DFT results

AlRh (Pm-3m), Au diffusing by the vacancy mechanism, occupying the Rh lattice site, associated with a missing Rh atom by r2SCAN → Bader atomic charge of gold in the transition-state configuration -2.01 e, μ(Au) at the transition state 0 μ_B, relaxation volume at the saddle point 7.7 Å³, minimum Au-Al distance at the transition state 2.60 Å, minimum Au-Rh distance at the transition state 2.94 Å
RhSi (Pnma), Au diffusing by the vacancy mechanism, at a Rh lattice site with a paired Rh vacancy, cell axes ordered b < a < c by r2SCAN → net atomic charge of Au from Bader analysis, lowest-energy state -1.03 e, magnetic moment of Au in the lowest-energy state 0 μ_B, defect relaxation volume in the ground state 0.0 Å³, closest Au-Si contact in the lowest-energy structure 2.45 Å, closest Au-Rh contact in the lowest-energy structure 2.89 Å
NbC (Fm-3m), Au migration by the interstitial mechanism by r2SCAN → Bader atomic charge of gold in the transition-state configuration -0.26 e, μ(Au) at the transition state 0 μ_B, relaxation volume at the saddle point 28.6 Å³, minimum Au-C distance at the transition state 1.97 Å, minimum Au-Nb distance at the transition state 2.33 Å